We ran PBEsol on a (100) film of W3MoC4 (about 7 Å thick ({11-20} on the underlying hexagonal axes), with Cr for the outermost Mo) and found that its total magnetic moment per atom is 0.03 Bohr magnetons per atom.